Computed values

* KBaCoH6 (space group F-43m, #216): r²SCAN electrons per atom (filled shells, H 1s) 1.4, band centre from the valence band top (filled shells, H 1s) -2.34 eV
* SrZn4Si3 (space group P4/mmm): r²SCAN permittivity at 633 nm (ε1) 8.0, permittivity at 633 nm (ε2) 27
* Y3Fe2Ru4 (space group P-1, #2): r²SCAN states at the Fermi level 0.82 per eV per atom
* titanium aluminide (space group Pnma, #62): r²SCAN net moment 0.00 μB/atom
* SrSn2F11 (space group Cmmm, #65): r²SCAN volume 17.3 Å³/atom
* YMnS3 (space group Pnma, #62): r²SCAN magnetisation 0.48 T, spin polarisation at Fermi level 100 %
* Ca3VN3 (space group Cmcm, #63): r²SCAN bulk over shear modulus 1.72, longitudinal sound speed 7.24 km/s, transverse sound speed 4.14 km/s, mean sound speed 4.60 km/s, Debye temperature 545 K, minimum lattice thermal conductivity 1.4 W/(m K)
* HgGa2Se2S2 (space group C2, #5): r2SCAN+rVV10 mean electron mass 0.19 m_e
* Li4CrGeO6 (space group C2): r2SCAN+U site moments (Cr) 1.68 μB
* Ta2Al5Ge5 (space group Cmcm, #63): r²SCAN permittivity at 633 nm (ε1) 13, permittivity at 633 nm (ε2) 25
* K2Pu3O8(TeO3)2 (space group P-1, #2): r²SCAN sizes of spin moments (with spin-orbit coupling, Pu) 1.54 μB, net spin moment (with spin-orbit coupling) 5.59 μB per formula unit
* Y4NiZn3 (space group P4/mmm, #123): r²SCAN colour CIELAB (L*) 73, colour CIELAB (a*) 1, colour CIELAB (b*) 0.00, colour CIELAB (C*) 1